DFT results

crystal	theory	remark	highest-frequency Γ mode without LO–TO splitting [1/cm]
CuAu-ordered GaAs0.5Sb0.5	GGA-PBEsol	without LO-TO splitting	238